DFT results

formula & space group & case & functional & machine-learning force field (MLFF) adsorption energy ΔE$_{ads}$ of N at a geometry relaxed only with the MLFF [eV] \\
\hline
Zr2Rh2Pb & P4/mbm & (110) surface & learned potential, on a structure that it relaxed and DFT didn't & -1.41 \\
(10$\bar{1}$0)-oriented W$_{3}$MoC$_{4}$ surface & P$\bar{6}$m2, No. 187 & - & learned potential, on a structure that it relaxed and DFT didn't & -1.30 \\
(11$\bar{2}$1)-oriented ZrIrSn surface & P$\bar{6}$2m, No. 189 & - & learned potential, on a structure that it relaxed and DFT didn't & -1.08 \\